DFT results

PdAu2F8 (space group C2/m); HSE; sizes of the largest moments within atomic spheres (Au) 0.48 μB
rhombohedral PtTe (space group R3̄m, no. 166); r2SCAN+rVV10; absorption of a small sphere in water (400 to 700 nm) 16 μm²/μm³; absorption of a small sphere in water (700 to 1350 nm) 5.7 μm²/μm³